| crystal | symmetry | case | theory | electronic density of states near the Fermi level (within about 0.4 eV) [states/eV per atom] |
|---|---|---|---|---|
| delta′-NbN | No. 194 | F_{N} defect, 25% F | r2SCAN | 0.518 |